Simulation summary

PBEsol gives Sc2S3 [R-3, #148] (at 0.5 GPa) (remark: without LO-TO splitting) a maximum zone-center phonon frequency (no LO-TO splitting) of 353 cm⁻¹.
GW (G₀W₀@PBE) gives NaLa2AgTe4 [P2/m, #10] a computed E_g (direct) of 1.851 eV.